Ce3ZrO8 (P4/mmm), started as P-4m2; PBEsol; formation energy from the elements -3.52 eV/atom
MoO9W2 (No. 65), biaxially strained by +2% in the (010) plane, cell otherwise fixed; PBE (remark: doubtful); elastic strain energy 16.79 meV/atom
Ba2CoO6Ta (No. 123); SevenNet-l3i5 (machine-learned potential); lowest ω_opt(Γ) (< 0 if imaginary) -75.25 cm⁻¹
low clinoenstatite MgO3Si, shear strain of +3.38% between the [010] and [001] directions; PBE; me* 0.42 m₀
Ni3Pd2Pt3 (No. 47); MACE-MPA-0 (machine-learned potential); formation energy from the elements -0.04 eV/atom
ordered In0.5Al0.5N (No. 156); LDA; theoretical density 5.579 g/cm³; mean nearest-neighbour distance 1.959 Å; length of lattice vector a 3.291 Å; unit-cell parameter c 10.78 Å; avg. NN distance at the In site (4 neighbors) 2.095 Å
Ge3TiO8 (P-43m); PBEsol; computed band gap Eg 1.16 eV
Mo2TaW (No. 10), -1% (001) biaxial strain; SevenNet-l3i5 (machine-learned potential); elastic strain energy 3.248 meV/atom; ⟨σ∥⟩ (tension positive) -3.219 GPa
Al2As3Ga (No. 44), +2% (001) biaxial strain; PBE+D3(BJ); computed min. direct gap 1.122 eV
KO4SrV (No. 62), biaxially strained by +3% in the (100) plane, cell otherwise fixed; rSCAN (remark: doubtful); harmonic mean of the directional hole effective masses 2.911 m₀
MnP-type NiSi, -0.8% (010) biaxial strain; LDA; near-Fermi-level density of states (DOS, window half-width ≈ 0.2 eV) 0.237 states/eV per atom; ⟨σ∥⟩ (tension positive) -1.577 GPa
In2GaBi3 (C222), +1.6% biaxial strain in the (100) plane; PBEsol; computed band gap Eg 0.00 eV
Cd2SSe2Zn (No. 8), -1% (100) biaxial strain; SevenNet-0 (machine-learned potential); volume 26.3 Å³ per atom
GeSi5 (No. 12), -2% uniaxial strain parallel to [010]; HSE06; computed band gap Eg 0.95 eV
Al3Ga2InN6 (No. 157); PBE; length of lattice vector a 5.593 Å; unit-cell parameter c 5.239 Å; theoretical density 4.906 g/cm³; mean nearest-neighbour distance 1.938 Å
AgCuS (No. 63), +1.5% (100) biaxial strain; PBEsol; elastic strain energy 0.933 meV/atom